Relaxed structures from a DFT study of P on Sn's site in Zn2SnO4 (P4122)

They can include metastable forms and reference structures, such as a clean host or a free molecule. Learned potentials proposed many of the starting structures, and made any amorphous part.

A periodic cell (O64PSn15Zn32, charge +1), relaxed in r2SCAN with forces of up to 0.27 eV/Å left:
112
Lattice="6.133 6.133 -8.6148 6.133 -6.133 -8.6148 -6.133 6.133 -8.6148" pbc="T T T"
O 6.092 4.586 -23.668
Zn 4.726 6.126 -23.689
O 4.562 3.194 -21.615
O 4.562 6.062 -21.589
O 7.717 3.21 -21.46
Sn 3.066 4.683 -21.533
Zn 6.14 4.764 -21.54
Zn 4.566 7.684 -20.459
O 2.936 4.548 -19.459
Sn 7.592 3.069 -19.389
O 6.197 4.554 -19.425
O 6.219 1.563 -19.323
O 9.091 1.577 -19.306
Sn 1.496 3.045 -19.325
O 2.914 7.714 -19.301
O 3.023 1.565 -18.999
Zn 4.564 4.562 -18.318
O 7.678 0.065 -17.283
Zn 6.094 1.374 -17.269
O 1.797 2.775 -17.254
O 7.7 2.924 -17.32
O 1.575 6.184 -17.28
O 1.586 9.103 -17.312
O 10.718 0.064 -17.182
O 1.827 0.3 -17.217
O 4.306 0.297 -17.249
Zn 0.037 1.374 -17.197
Sn 9.198 1.431 -17.233
P 3.068 1.475 -17.235
O 4.335 2.779 -17.208
O 4.557 6.186 -17.184
Sn 3.066 7.585 -17.232
Zn 7.685 4.578 -16.165
Zn 1.568 4.559 -16.146
O 3.107 1.565 -15.47
O 6.011 1.55 -15.184
O 9.308 1.577 -15.161
O 3.217 7.714 -15.163
O 6.056 -1.539 -15.053
Zn 4.698 -0.002 -15.124
O -0.089 1.564 -15.143
Sn 4.638 3.047 -15.141
Sn -1.463 3.071 -15.074
O 6.034 4.529 -15.074
Zn -1.381 6.138 -15.076
Zn 4.759 6.131 -15.08
O -0.05 7.693 -15.134
Sn -1.415 9.197 -15.08
O 3.229 -1.556 -15.001
O 9.343 -1.588 -14.987
O 3.196 4.546 -15.006
O -0.065 4.555 -15.039
Zn 1.53 1.554 -14.047
Zn 7.637 1.552 -14.016
Zn 1.566 7.686 -14.004
O 4.517 3.156 -13.066
O 4.582 -2.922 -13.008
O 4.562 -0.051 -13.007
O -1.585 3.209 -13.003
O -1.582 6.083 -12.953
O 4.579 6.055 -12.974
Sn 3.072 -1.439 -12.923
Zn 6.131 -1.39 -12.913
O 7.687 -0.077 -12.877
O 1.581 -0.05 -12.898
Sn 3.07 4.685 -12.935
Zn 6.135 4.741 -12.938
Zn -0.009 4.764 -12.922
O 1.571 6.061 -12.876
O 7.746 -2.974 -12.784
O 1.571 3.194 -12.848
O 7.684 3.211 -12.842
Zn 4.563 1.548 -11.845
Zn -1.533 7.688 -11.804
O 2.938 -1.566 -10.858
O 2.921 4.543 -10.865
O -3.231 4.575 -10.851
O 6.231 -1.606 -10.777
Zn 1.379 0.005 -10.773
Zn 7.507 -0.004 -10.769
Sn 1.41 3.062 -10.764
Sn 7.552 3.062 -10.767
O 0.04 4.586 -10.796
O 6.208 4.592 -10.797
Zn 1.405 6.127 -10.776
O 6.254 -4.584 -10.667
O 0.048 1.558 -10.714
O 2.92 1.578 -10.69
O 6.185 1.559 -10.715
Zn 4.579 -1.555 -9.686
Zn -1.609 4.642 -9.692
Zn 4.567 4.569 -9.693
O 1.568 0.061 -8.671
O 1.572 2.927 -8.699
O 4.563 0.061 -8.565
Zn 0 1.368 -8.618
Sn 3.065 1.441 -8.617
Zn 6.133 1.367 -8.614
O 4.566 -3.209 -8.529
O 4.56 2.927 -8.534
O -1.588 2.97 -8.538
Zn -4.527 4.643 -7.545
Zn 1.564 4.57 -7.543
O -0.052 1.561 -6.518
O 3.213 1.578 -6.545
Sn -1.42 3.063 -6.468
O 3.193 -1.566 -6.378
Zn 1.57 1.551 -5.389
Sn 3.06 -1.437 -4.314
O 1.569 -0.051 -4.23
Zn -1.504 1.55 -3.222
Zn 1.434 -0.004 -2.112

A periodic cell (O64PSn15Zn32, charge -1), relaxed in r2SCAN with forces of up to 0.16 eV/Å left:
112
Lattice="6.133 6.133 -8.6148 6.133 -6.133 -8.6148 -6.133 6.133 -8.6148" pbc="T T T"
Zn 4.761 6.142 -23.686
O 4.565 3.182 -21.618
O 4.572 6.052 -21.59
O 7.732 3.202 -21.457
Sn 3.08 4.673 -21.516
Zn 6.154 4.758 -21.54
Zn 4.578 7.674 -20.469
O 6.222 4.589 -19.468
Sn 7.58 3.082 -19.381
O 2.96 4.523 -19.448
O 6.214 1.569 -19.347
O 9.079 1.579 -19.307
O 2.925 7.701 -19.309
O 2.957 1.423 -19.152
Zn 4.622 4.587 -18.28
P 3.098 1.072 -17.456
O 7.679 0.094 -17.286
O 7.775 2.937 -17.329
O 1.296 3.066 -17.309
O 1.557 6.227 -17.294
O 1.585 9.079 -17.334
O 10.773 0.092 -17.181
Sn 9.226 1.432 -17.234
Zn 0.103 1.46 -17.186
Zn 6.084 1.47 -17.241
O 4.856 3.065 -17.158
O 4.575 6.236 -17.18
Sn 3.064 7.576 -17.236
Zn 7.641 4.549 -16.16
Zn 1.533 4.585 -16.167
O 6.082 1.542 -15.16
O 9.361 1.556 -15.158
Sn 4.624 3.038 -15.167
O 3.204 7.737 -15.172
O -0.041 1.557 -15.105
Sn -1.417 3.065 -15.083
Zn -1.396 6.141 -15.074
Zn 4.77 6.126 -15.088
O -0.06 7.706 -15.13
Sn -1.427 9.207 -15.077
O 3.216 -1.557 -14.986
O 9.338 -1.587 -14.984
O 6.039 -1.515 -15.05
Zn 4.699 0.08 -14.975
O -0.082 4.594 -14.992
O 3.181 4.582 -15.007
O 6.054 4.557 -15.006
O -0.04 10.707 -15.045
O 3.319 1.52 -14.859
Zn 7.683 1.52 -14.033
Zn 1.609 1.572 -14.001
Zn 1.568 7.69 -14.002
O 4.562 -2.933 -13.022
O -1.582 3.189 -13.013
O 4.575 3.253 -13.011
Zn 6.11 4.707 -12.968
O -1.593 6.066 -12.967
O 4.566 6.094 -12.989
Sn 3.077 -1.427 -12.901
Zn 6.146 -1.416 -12.916
O 1.572 -0.065 -12.854
O 4.604 -0.102 -12.888
O 7.717 -0.089 -12.871
O 7.706 3.167 -12.863
Sn 3.075 4.709 -12.938
Zn 0.002 4.77 -12.922
O 1.572 6.085 -12.868
O 7.753 -2.978 -12.769
O 1.569 3.235 -12.826
Zn 4.562 1.594 -11.9
Zn -1.546 7.669 -11.824
O 6.194 -1.561 -10.859
O -3.225 4.516 -10.901
O 2.949 -1.581 -10.84
Zn 1.391 0.018 -10.772
Zn 7.489 -0.005 -10.774
Sn 7.554 3.047 -10.796
Sn 1.444 3.084 -10.77
O 0.067 4.581 -10.824
O 2.933 4.577 -10.848
O 6.189 4.555 -10.826
Zn 1.399 6.152 -10.769
O 6.221 -4.584 -10.728
Sn 7.583 -3.057 -10.667
O 0.062 1.587 -10.716
O 2.931 1.596 -10.685
O 6.175 1.568 -10.725
Zn -1.582 4.493 -9.787
Zn 4.608 -1.564 -9.687
Zn 4.575 4.596 -9.688
O -4.342 6.182 -8.759
O -1.768 6.211 -8.798
O 1.565 0.068 -8.666
O 1.585 2.945 -8.697
O 4.567 0.069 -8.561
Zn 0.007 1.397 -8.617
Sn 3.066 1.437 -8.618
Zn 6.126 1.39 -8.621
O 4.537 -3.192 -8.522
O -1.586 2.945 -8.543
O 4.554 2.939 -8.53
Zn -4.536 4.563 -7.537
Zn 1.551 4.608 -7.544
O -0.053 1.595 -6.52
O 3.208 1.584 -6.547
Sn -1.434 3.086 -6.475
O 3.195 -1.592 -6.396
Zn 1.558 1.556 -5.383
Sn 3.052 -1.464 -4.343
O 1.559 -0.082 -4.29
Zn -1.538 1.562 -3.235
Zn 1.317 -0.018 -2.252

A periodic cell (O160PSn39Zn80, charge +1), relaxed in r2SCAN:
280
Lattice="6.133 12.266 -8.6148 6.133 12.266 8.6148 12.266 -6.133 -8.6148" pbc="T T T"
Zn 16.988 6.136 -15.076
O 18.318 7.702 -15.146
O 16.836 3.214 -13.019
O 16.829 6.075 -12.981
O 16.815 9.342 -13.008
Sn 15.332 4.694 -12.925
O 13.833 6.073 -12.868
O 19.978 9.318 -12.862
Zn 18.395 10.891 -12.927
O 13.827 9.349 -12.824
Zn 16.831 7.692 -11.846
O 15.196 4.552 -10.854
Zn 13.638 -0.001 -10.766
Sn 13.7 3.065 -10.765
O 12.327 4.569 -10.821
Zn 13.645 6.138 -10.769
Sn 13.685 9.213 -10.753
Sn 19.827 9.188 -10.779
O 12.306 10.729 -10.779
O 15.187 10.696 -10.845
O 18.458 10.693 -10.832
Zn 19.774 12.261 -10.77
Sn 13.756 -3.085 -10.703
O 12.326 1.563 -10.712
O 15.196 1.571 -10.685
O 12.32 7.707 -10.709
O 15.187 7.721 -10.683
O 18.454 7.693 -10.723
O 18.457 13.828 -10.716
O 21.324 13.835 -10.685
Zn 10.701 4.589 -9.699
Zn 16.844 4.574 -9.697
Zn 16.844 10.708 -9.692
Zn 10.657 10.778 -9.693
O 13.841 0.035 -8.664
O 13.847 2.916 -8.695
O 13.836 6.191 -8.669
O 7.72 9.115 -8.695
O 13.845 9.061 -8.688
O 13.798 12.336 -8.658
O 19.957 12.32 -8.667
O 19.972 15.19 -8.699
Zn 12.312 -4.748 -8.579
O 10.699 0.066 -8.562
Zn 12.272 1.373 -8.612
Sn 15.339 1.424 -8.615
O 10.694 6.215 -8.567
O 16.836 6.189 -8.561
Zn 12.269 7.511 -8.616
Zn 18.401 7.507 -8.616
Sn 9.196 7.594 -8.618
Sn 15.338 7.565 -8.615
O 16.821 12.321 -8.551
O 7.965 12.565 -8.6
O 10.433 12.565 -8.627
Zn 12.222 13.645 -8.646
Zn 18.39 13.642 -8.616
Sn 15.321 13.697 -8.602
Sn 21.458 13.695 -8.612
O 10.686 2.939 -8.536
O 10.674 9.117 -8.537
O 16.826 9.061 -8.527
O 16.809 15.195 -8.528
Zn 13.84 -1.579 -7.528
Zn 7.685 4.583 -7.542
Zn 13.826 4.571 -7.543
Zn 13.833 10.71 -7.536
Zn 19.951 10.699 -7.544
Zn 7.737 10.78 -7.545
Zn 19.95 16.838 -7.546
O 9.246 13.833 -6.852
O 9.329 -4.549 -6.552
O 9.342 7.73 -6.55
O 12.148 13.819 -6.566
Sn 10.813 -3.058 -6.463
Zn 10.89 0.005 -6.463
O 9.34 1.585 -6.547
O 12.208 1.569 -6.516
O 15.482 1.57 -6.544
Sn 10.833 3.073 -6.467
Zn 10.891 6.139 -6.467
Zn 17.025 6.131 -6.459
O 6.076 7.703 -6.519
O 12.212 7.709 -6.523
O 15.48 7.707 -6.542
O 18.345 7.695 -6.509
Sn 4.713 9.211 -6.474
Sn 10.843 9.205 -6.467
Sn 16.972 9.195 -6.453
O 6.091 10.728 -6.451
O 12.181 10.739 -6.453
Zn 10.824 12.269 -6.509
O 15.457 13.845 -6.537
O 18.335 13.83 -6.51
O 21.61 13.845 -6.543
Sn 10.775 15.314 -6.522
Sn 16.961 15.333 -6.46
O 12.169 16.793 -6.467
Zn 17.024 18.404 -6.461
O 9.329 -1.57 -6.377
O 12.21 -1.578 -6.426
O 6.07 4.568 -6.399
O 9.336 4.563 -6.381
O 12.207 4.573 -6.411
O 15.476 4.554 -6.374
O 9.357 10.717 -6.389
O 15.478 10.687 -6.374
O 18.351 10.689 -6.384
Zn 17.032 12.262 -6.448
O 15.465 16.825 -6.381
O 18.338 16.834 -6.406
O 21.608 16.824 -6.385
Zn 7.697 1.559 -5.39
Zn 13.829 1.555 -5.391
Zn 7.695 7.69 -5.391
Zn 13.833 7.686 -5.39
Zn 7.666 13.822 -5.437
Zn 13.785 13.827 -5.412
Zn 19.96 13.811 -5.386
Zn 19.95 19.963 -5.376
O 10.646 15.421 -4.452
O 10.696 -0.06 -4.366
O 4.551 3.188 -4.367
O 10.689 3.211 -4.395
O 16.829 3.205 -4.382
O 4.563 6.065 -4.353
O 10.701 6.082 -4.368
O 16.835 9.336 -4.375
O 10.696 9.355 -4.401
O 10.683 12.233 -4.404
O 16.814 15.476 -4.39
O 10.706 18.316 -4.368
O 16.826 18.345 -4.36
Zn 6.122 -1.363 -4.29
Sn 9.191 -1.431 -4.305
O 13.834 -0.069 -4.263
Sn 9.202 4.707 -4.311
Sn 15.336 4.7 -4.304
Zn 6.134 4.756 -4.301
Zn 12.268 4.759 -4.309
O 13.836 6.074 -4.253
O 16.843 6.075 -4.344
Sn 9.202 10.839 -4.31
Sn 15.332 10.836 -4.308
Zn 6.136 10.9 -4.323
Zn 12.26 10.91 -4.328
Zn 18.401 10.853 -4.272
O 7.708 12.223 -4.288
O 13.825 12.213 -4.27
O 16.847 12.194 -4.343
Sn 9.197 16.953 -4.313
Zn 12.261 16.985 -4.338
Sn 15.325 16.969 -4.312
Zn 18.395 17.026 -4.305
O 13.814 18.332 -4.266
O 7.695 -0.053 -4.247
O 7.711 3.21 -4.221
O 13.848 3.202 -4.225
O 7.698 6.078 -4.25
O 7.713 9.349 -4.236
O 13.841 9.345 -4.235
O 19.957 12.185 -4.243
O 13.823 15.471 -4.24
O 19.981 15.463 -4.222
Zn 4.591 1.56 -3.175
Zn 10.714 1.564 -3.239
Zn 4.58 7.698 -3.241
Zn 10.717 7.7 -3.239
Zn 16.885 7.689 -3.207
Zn 10.704 13.819 -3.229
Zn 16.842 13.829 -3.235
Zn 10.703 19.945 -3.235
Zn 16.842 19.963 -3.233
Zn 7.536 0.007 -2.153
Sn 7.585 3.073 -2.153
Sn 13.699 3.062 -2.156
O 2.937 4.544 -2.222
O 6.188 4.555 -2.185
O 9.065 4.565 -2.238
O 12.328 4.566 -2.209
O 15.194 4.554 -2.235
Zn 7.51 6.136 -2.152
Zn 13.646 6.134 -2.155
Sn 7.567 9.201 -2.16
Sn 13.699 9.203 -2.161
O 6.196 10.703 -2.219
O 9.059 10.698 -2.246
O 12.322 10.705 -2.222
O 15.191 10.696 -2.24
Zn 7.508 12.267 -2.158
Zn 13.64 12.269 -2.157
Sn 13.692 15.333 -2.161
O 9.058 16.805 -2.248
O 12.311 16.826 -2.224
O 15.182 16.827 -2.243
Zn 13.631 18.395 -2.158
Sn 13.687 21.467 -2.151
O 6.208 1.57 -2.081
O 9.068 1.58 -2.061
O 6.194 7.7 -2.104
O 9.068 7.721 -2.076
O 12.331 7.701 -2.102
O 15.212 7.72 -2.077
O 18.495 10.66 -2.146
O 9.057 13.836 -2.074
O 12.319 13.832 -2.105
O 15.189 13.848 -2.075
O 12.318 19.968 -2.095
O 15.188 19.994 -2.071
O 18.517 7.685 -2.046
O 3.018 1.568 -1.757
Zn 4.561 4.555 -1.081
Zn 10.712 4.581 -1.077
Zn 16.832 4.579 -1.079
Zn 10.707 10.715 -1.083
Zn 16.832 10.717 -1.079
Zn 10.702 16.84 -1.079
O 7.688 2.925 -0.08
O 7.706 6.199 -0.055
O 13.85 6.195 -0.058
O 7.715 9.064 -0.089
O 13.853 9.066 -0.091
O 7.7 12.325 -0.055
O 13.832 12.332 -0.055
O 7.708 15.19 -0.09
O 13.838 15.201 -0.088
O 13.831 18.479 -0.055
P 3.067 1.47 0.003
O 1.8 2.778 -0.021
O 4.332 2.777 0.026
O 16.869 6.207 0.045
Zn 6.136 7.509 -0.003
Zn 12.278 7.512 0.004
Sn 9.208 7.575 -0.004
Sn 15.348 7.572 -0.013
Zn 12.264 13.646 0.002
Sn 9.2 13.699 -0.001
Sn 15.332 13.709 -0.003
Zn 12.258 19.776 0
O 4.569 6.169 0.054
O 10.707 6.199 0.055
O 4.563 9.053 0.085
O 10.694 9.07 0.084
O 16.843 9.066 0.08
O 10.701 12.327 0.053
O 10.686 15.195 0.088
O 10.693 18.453 0.058
O 10.686 21.324 0.076
Zn 7.692 4.577 1.067
Zn 7.687 10.706 1.07
Zn 13.813 10.711 1.071
O 6.078 7.697 2.099
O 9.34 7.72 2.07
O 12.207 7.707 2.104
O 9.341 13.838 2.073
O 12.207 13.832 2.106
O 3.197 4.544 2.226
Zn 4.764 6.135 2.155
Sn 4.708 9.202 2.158
Sn 10.833 9.207 2.155
O 6.082 10.703 2.221
O 9.337 10.699 2.242
O 12.204 10.71 2.219
Zn 10.889 12.272 2.159
Sn 10.833 15.329 2.163
O 9.331 16.806 2.249
Zn 10.886 18.401 2.16
Zn 7.695 7.692 3.228
Zn 7.698 13.816 3.226
O 10.686 9.353 4.232
Sn 9.192 10.839 4.306
Zn 6.138 10.905 4.331
O 10.685 12.225 4.29
Sn 9.198 16.954 4.315
O 7.703 9.349 4.398
O 7.712 12.232 4.406
O 7.753 15.417 4.457
O 9.038 10.716 6.387
O 6.218 10.737 6.455
Zn 7.574 12.27 6.512

A periodic cell (O64PSn15Zn32, charge +1), relaxed in HSE06 with forces of up to 0.14 eV/Å left:
112
Lattice="6.133 6.133 -8.6148 6.133 -6.133 -8.6148 -6.133 6.133 -8.6148" pbc="T T T"
Zn 4.725 6.128 -23.689
O 4.557 3.19 -21.619
O 4.556 6.048 -21.586
Zn 6.142 4.755 -21.542
O 7.728 3.208 -21.449
Zn 4.568 7.683 -20.463
O 2.937 4.537 -19.469
Sn 7.594 3.07 -19.386
O 6.208 4.549 -19.422
O 6.228 1.57 -19.323
O 9.085 1.586 -19.292
Sn 1.498 3.046 -19.325
O 2.915 7.725 -19.292
O 3.018 1.576 -18.987
Zn 4.564 4.569 -18.321
O 7.683 0.079 -17.282
Zn 6.09 1.382 -17.266
O 1.805 2.78 -17.265
O 7.706 2.924 -17.328
O 1.58 6.202 -17.275
O 1.596 9.106 -17.32
O 10.714 0.079 -17.184
O 1.834 0.305 -17.222
O 4.297 0.306 -17.244
Zn 0.042 1.382 -17.199
Sn 9.198 1.436 -17.233
P 3.065 1.481 -17.232
O 4.326 2.78 -17.2
O 4.552 6.201 -17.189
Zn -0.002 7.511 -17.225
Sn 3.066 7.59 -17.232
Zn 7.683 4.58 -16.171
Zn 1.568 4.569 -16.144
O 3.114 1.575 -15.478
O 6 1.556 -15.177
O 9.314 1.586 -15.173
O 3.217 7.724 -15.173
Zn 4.693 -0.003 -15.115
O -0.095 1.571 -15.142
Sn 4.634 3.046 -15.141
Sn -1.463 3.071 -15.078
O 6.02 4.521 -15.086
Zn -1.386 6.138 -15.075
Zn 4.753 6.131 -15.083
O -0.064 7.702 -15.125
Sn -1.421 9.2 -15.079
O -0.053 10.711 -15.056
O 3.23 -1.565 -14.986
O 9.342 -1.593 -14.978
O -0.076 4.549 -15.043
O 3.194 4.537 -14.997
Zn 1.526 1.55 -14.048
Zn 7.644 1.541 -14.018
Zn 1.564 7.683 -14.001
O 4.508 3.152 -13.075
O 4.575 -2.927 -13.013
O 4.557 -0.064 -12.996
O -1.596 3.208 -13.016
O 4.573 6.04 -12.974
Sn 9.198 -1.456 -12.92
Sn 3.074 -1.44 -12.919
Zn 6.13 -1.399 -12.908
O 1.586 -0.062 -12.902
O 7.693 -0.093 -12.877
Sn 3.068 4.678 -12.932
Zn 6.135 4.734 -12.942
Zn -0.01 4.755 -12.923
O 1.576 6.048 -12.879
O -1.587 6.071 -12.948
O 7.757 -2.981 -12.776
O 1.576 3.191 -12.844
O 7.689 3.206 -12.837
Zn 4.562 1.546 -11.842
Zn -1.528 7.682 -11.801
O 2.94 -1.576 -10.865
O 2.922 4.539 -10.872
O -3.231 4.568 -10.864
O 6.244 -1.612 -10.764
Zn 1.385 0.005 -10.774
Zn 7.512 -0.002 -10.767
Sn 1.419 3.065 -10.769
Sn 7.556 3.064 -10.768
O 0.052 4.577 -10.795
O 6.219 4.585 -10.793
Zn 1.407 6.127 -10.775
O 6.265 -4.577 -10.673
O 0.062 1.569 -10.725
O 2.918 1.587 -10.679
O 6.196 1.569 -10.716
Zn 4.582 -1.553 -9.679
Zn -1.609 4.637 -9.701
Zn 4.571 4.574 -9.689
O 1.573 0.075 -8.67
O 1.581 2.931 -8.711
O 4.558 0.075 -8.565
Zn 0.001 1.379 -8.625
Sn 3.065 1.446 -8.618
O 4.559 -3.209 -8.521
O 4.551 2.931 -8.523
O -1.596 2.973 -8.53
Zn -4.525 4.637 -7.535
Zn 1.56 4.574 -7.546
O 3.215 1.587 -6.557
O -0.064 1.57 -6.519
Sn -1.424 3.064 -6.467
O 3.192 -1.577 -6.371
O -0.088 4.585 -6.442
Zn 1.57 1.546 -5.394
Sn 3.058 -1.441 -4.316
O 1.575 -0.064 -4.239
Zn -1.511 1.542 -3.218
Zn 1.438 -0.004 -2.12

A periodic cell (O64PSn15Zn32, net moment 1 μB), relaxed in HSE06 with forces of up to 0.24 eV/Å left:
112
Lattice="6.133 6.133 -8.6148 6.133 -6.133 -8.6148 -6.133 6.133 -8.6148" pbc="T T T"
Zn 4.734 6.129 -23.691
O 4.561 3.191 -21.621
O 4.564 6.051 -21.59
Sn 3.073 4.682 -21.538
Zn 6.147 4.755 -21.544
O 7.733 3.211 -21.449
Zn 4.575 7.686 -20.467
O 2.941 4.537 -19.47
Sn 7.595 3.067 -19.387
O 6.212 4.551 -19.425
O 6.231 1.569 -19.323
O 9.092 1.585 -19.296
Sn 1.501 3.043 -19.321
O 2.924 7.723 -19.294
O 3.025 1.572 -18.994
Zn 4.569 4.564 -18.321
O 7.691 0.077 -17.285
Zn 6.1 1.379 -17.267
O 1.808 2.779 -17.262
O 7.713 2.924 -17.328
O 1.586 6.2 -17.279
O 1.6 9.104 -17.322
O 10.721 0.078 -17.184
O 1.839 0.306 -17.226
O 4.304 0.308 -17.245
Zn 0.046 1.383 -17.201
Sn 9.206 1.435 -17.234
P 3.07 1.483 -17.239
O 4.332 2.778 -17.199
O 4.558 6.198 -17.19
Zn 0.004 7.511 -17.226
Sn 3.072 7.589 -17.233
Zn 1.573 4.567 -16.148
O 3.121 1.573 -15.484
O 6.006 1.556 -15.182
O 9.319 1.586 -15.173
O 3.221 7.724 -15.172
Zn 4.699 -0.005 -15.116
O -0.086 1.57 -15.145
Sn 4.644 3.049 -15.141
Sn -1.452 3.07 -15.079
O 6.03 4.525 -15.083
Zn -1.379 6.14 -15.077
Zn 4.758 6.133 -15.085
O -0.055 7.702 -15.129
Sn -1.413 9.197 -15.081
O -0.046 10.71 -15.056
O 3.233 -1.562 -14.992
O 9.349 -1.593 -14.982
O 3.201 4.538 -15
O -0.069 4.552 -15.043
Zn 1.539 1.549 -14.053
Zn 7.649 1.543 -14.019
Zn 1.57 7.685 -14.001
O 4.518 3.156 -13.076
O 4.582 -2.926 -13.015
O 4.563 -0.06 -13.001
O -1.589 3.211 -13.017
O 4.576 6.041 -12.978
O -1.582 6.072 -12.953
Sn 3.083 -1.439 -12.925
Zn 6.136 -1.397 -12.912
O 1.594 -0.062 -12.902
O 7.7 -0.09 -12.877
Sn 3.071 4.676 -12.933
Zn 6.14 4.734 -12.943
Zn -0.004 4.755 -12.924
O 1.582 6.05 -12.879
O 7.761 -2.976 -12.775
O 1.582 3.19 -12.849
O 7.696 3.208 -12.839
Zn 4.569 1.549 -11.845
Zn -1.527 7.682 -11.8
O 2.943 -1.576 -10.867
O 2.929 4.541 -10.872
O -3.224 4.569 -10.862
O 6.249 -1.611 -10.772
Zn 1.39 0.006 -10.777
Zn 7.518 -0.001 -10.769
Sn 1.426 3.064 -10.776
Sn 7.561 3.062 -10.771
O 0.058 4.577 -10.798
O 6.224 4.584 -10.798
Zn 1.411 6.128 -10.778
O 6.269 -4.579 -10.673
O 0.066 1.569 -10.724
O 2.926 1.586 -10.681
O 6.201 1.569 -10.716
Zn 4.588 -1.554 -9.683
Zn -1.601 4.642 -9.697
Zn 4.577 4.573 -9.691
O 1.58 0.074 -8.673
O 1.587 2.93 -8.714
O 4.564 0.073 -8.566
Zn 0.005 1.378 -8.627
Sn 3.073 1.444 -8.62
O 4.565 -3.209 -8.524
O 4.558 2.93 -8.526
O -1.589 2.972 -8.533
Zn 1.557 -1.553 -7.557
Zn -4.522 4.641 -7.543
Zn 1.567 4.573 -7.548
O 3.217 1.586 -6.557
O -0.057 1.57 -6.523
Sn -1.418 3.066 -6.469
O 3.2 -1.575 -6.373
O -0.08 4.585 -6.442
Zn 1.574 1.549 -5.393
Sn 3.063 -1.439 -4.316
O 1.581 -0.062 -4.24
Zn -1.505 1.542 -3.222
Zn 1.441 -0.005 -2.124

A periodic cell (O64PSn15Zn32, charge -1), relaxed in HSE06:
112
Lattice="6.133 6.133 -8.6148 6.133 -6.133 -8.6148 -6.133 6.133 -8.6148" pbc="T T T"
Zn 4.755 6.141 -23.688
O 4.559 3.177 -21.629
O 4.568 6.035 -21.585
Sn 3.079 4.662 -21.512
Zn 6.155 4.746 -21.541
O 7.741 3.198 -21.443
Zn 4.583 7.673 -20.474
O 2.967 4.513 -19.457
O 6.238 4.577 -19.466
O 6.227 1.574 -19.351
Sn 7.593 3.075 -19.376
O 9.081 1.581 -19.299
O 2.932 7.709 -19.299
O 2.95 1.427 -19.153
Zn 4.631 4.591 -18.279
P 3.094 1.069 -17.47
O 7.687 0.105 -17.281
O 7.783 2.942 -17.338
O 1.276 3.088 -17.332
O 1.565 6.242 -17.291
O 1.591 9.081 -17.345
O 10.761 0.105 -17.186
Sn 9.222 1.44 -17.237
Zn 0.098 1.476 -17.189
Zn 6.086 1.491 -17.24
O 4.567 6.251 -17.181
Sn 3.063 7.586 -17.237
O 4.878 3.091 -17.132
Zn 1.529 4.59 -16.164
Zn 7.63 4.558 -16.16
O 6.068 1.547 -15.156
O 9.357 1.561 -15.171
Sn 4.619 3.043 -15.161
O 3.2 7.748 -15.181
O -0.054 1.565 -15.106
Sn -1.431 3.065 -15.086
Zn -1.399 6.139 -15.075
Zn 4.76 6.126 -15.086
O -0.071 7.713 -15.125
Sn -1.438 9.202 -15.078
O 3.209 -1.564 -14.976
O 9.334 -1.597 -14.97
O 6.025 -1.52 -15.049
Zn 4.686 0.086 -14.962
O -0.097 4.584 -14.996
O 3.176 4.573 -14.996
O 6.043 4.559 -14.999
O -0.057 10.697 -15.049
O 3.331 1.54 -14.826
Zn 7.675 1.522 -14.033
Zn 1.608 1.566 -14
Zn 1.566 7.688 -13.996
O 4.557 -2.934 -13.03
O -1.59 3.183 -13.028
O 4.576 3.261 -13.01
Zn 6.112 4.698 -12.966
O -1.595 6.049 -12.965
O 4.557 6.081 -12.984
Sn 3.081 -1.439 -12.902
Zn 6.148 -1.414 -12.916
O 1.579 -0.084 -12.858
O 4.596 -0.115 -12.879
O 7.728 -0.099 -12.875
O 7.713 3.166 -12.854
Sn 3.076 4.698 -12.935
Zn 0.006 4.754 -12.928
O 1.578 6.068 -12.872
O 7.759 -2.978 -12.764
O 1.578 3.231 -12.815
Zn 4.565 1.593 -11.901
Zn -1.535 7.658 -11.827
O 2.953 -1.592 -10.851
O 6.207 -1.558 -10.864
O -3.215 4.501 -10.918
O 2.935 4.567 -10.857
Zn 1.395 0.013 -10.773
Zn 7.5 0 -10.775
Sn 7.567 3.049 -10.797
Sn 1.455 3.079 -10.77
O 6.204 4.549 -10.82
O 0.081 4.567 -10.827
Zn 1.403 6.144 -10.766
O 6.232 -4.57 -10.737
Sn 7.588 -3.048 -10.675
O 0.075 1.592 -10.721
O 2.933 1.6 -10.675
O 6.192 1.578 -10.731
Zn -1.574 4.489 -9.791
Zn 4.616 -1.559 -9.689
Zn 4.582 4.599 -9.69
O -4.347 6.178 -8.771
O -1.767 6.207 -8.82
O 1.57 0.083 -8.664
O 1.591 2.949 -8.707
O 4.562 0.084 -8.566
Zn 0.006 1.403 -8.617
Sn 3.066 1.447 -8.616
Zn 6.127 1.399 -8.623
O 4.523 -3.189 -8.512
O -1.592 2.946 -8.529
O 4.546 2.941 -8.52
Zn -4.542 4.563 -7.537
Zn 1.539 4.613 -7.539
O 3.203 1.587 -6.556
O -0.068 1.603 -6.516
Sn -1.444 3.089 -6.471
O 3.19 -1.598 -6.385
Zn 1.552 1.555 -5.378
Sn 3.053 -1.473 -4.344
O 1.568 -0.095 -4.29
Zn -1.538 1.558 -3.238
Zn 1.316 -0.011 -2.254
